PBEsol gives a neutral Sb vacancy (V_{Sb}) in rhombohedral antimony (32 atoms per supercell) an average outward movement of the atoms coordinating the defect site of -0.197 Å and a maximum host-atom displacement of 0.203 Å.
r2SCAN predicts that a neutral In monovacancy (V_{In}) in tetragonal ordered In₀.₅Ga₀.₅Te (space group P4/mmm) (32 atoms per supercell) has an average outward movement of the atoms coordinating the defect site of 0.022 Å and a maximum host-atom displacement of 0.051 Å.
PBE+D3(BJ) gives a neutral Se-on-S antisite (Se_{S}) (site 1 of 3) in monoclinic ordered Hf₀.₅Zr₀.₅S₁.₅Se₀.₅ (space group Pm) (24 atoms per supercell) an average outward movement of the atoms coordinating the defect site of 0.034 Å and a maximum host-atom displacement of 0.042 Å.
PBE predicts that a neutral B monovacancy (V_{B}) in rhombohedral CsBe₂BO₃F₂ (space group R32) (36 atoms per supercell) has an average outward movement of the atoms coordinating the defect site of 0.130 Å and a maximum host-atom displacement of 0.130 Å.
PBEsol gives a neutral Ti-on-Zr antisite (Ti_{Zr}) in hexagonal ZrTi₂ (space group P6/mmm) (36 atoms per supercell) an average outward movement of the atoms coordinating the defect site of -0.038 Å and a maximum host-atom displacement of 0.042 Å.
r2SCAN predicts that a neutral N monovacancy (V_{N}) (site 3 of 4) in monoclinic HfTi₅N₆ (space group P2/m) (24 atoms per supercell) has an average outward movement of the atoms coordinating the defect site of 0.056 Å and a maximum host-atom displacement of 0.086 Å.
PBE+D3(BJ) gives a neutral W monovacancy (V_{W}) in trigonal ordered W₀.₅Mo₀.₅Se₂ (space group P-3m1) (36 atoms per supercell) an average outward movement of the atoms coordinating the defect site of -0.043 Å and a maximum host-atom displacement of 0.051 Å.
PBEsol gives a neutral Al vacancy in Ba2AlTaO6 (space group P4/mmm) (40-atom cell) an average outward movement of the atoms coordinating the defect site of 0.218 Å and a maximum host-atom displacement of 0.220 Å.